We ran r²SCAN on MnNi8 (space group I4/mmm) and found that its magnetic moment per atom is 1.02 μB per atom.

When trigonal TaV8W3 (space group P3m1, No. 156) is calculated with r²SCAN, the V–V nearest-neighbor distance is 2.44 Å, the closest V–W contact distance is 2.85 Å and the closest Ta–V contact distance is 2.90 Å.

When triclinic C20H14O4 (space group P-1, No. 2) is calculated with r2SCAN+rVV10 shifted to the HSE06 gap, the absorption threshold for vertical transitions at α = 1 μm⁻¹ is 3.14 eV, the calculated excess of the optical onset over the energy gap is 0.01 eV, the absorption threshold for vertical transitions at α = 10 μm⁻¹ is 3.24 eV, the α at 589 nm (direct transitions only) is 0.00 per μm and the η_max of an ideal 0.5 μm thick solar cell (direct transitions only) is 3.2 %.

We ran r2SCAN+rVV10 on monoclinic La4SnSbSe2 (space group P2/m, No. 10) and found that its Se 4p contribution to N(E_F) in states per eV per Se atom is 0.046.

When Sc3MgPd2 (space group P4/mmm) is calculated with r²SCAN, the mean Sc Bader volume is 12.8 Å^3, the mean Mg Bader volume is 21.3 Å^3 and the mean Pd Bader volume is 28.5 Å^3.

When orthorhombic CsRb2TiCl6 (space group Pmmn, No. 59) is calculated with r2SCAN+U+rVV10, the saturation magnetization is 0.033 T.

We ran r²SCAN on tetragonal ZrMnPt6 (space group P4/mmm, No. 123) and found that its electronic density of states at the Fermi level N(E_F) is 0.68 per eV per atom.

We ran r²SCAN on orthorhombic PbV2O6 (space group Pnma, No. 62) and found that its electron effective mass m_e* along the b direction is 3.4 m₀ and its m_e* along a is 7.5 m₀.